Formula  Space group  Case  Method  Remark  Result
PtRh2Mg5  Pbam  Ni at the Pt position, 1 in 4  vdW-DF-cx  doubtful: it includes the strain energy of another functional's geometry  substitution energy 1.5 eV
InZn4Ba2Ge3  P-4m2  neutral Zn-site vacancy (site 1 of 3), 30-atom cell, from the pure elements  PET-OMat-S (machine-learned potential)  -  formation energy 0.8 eV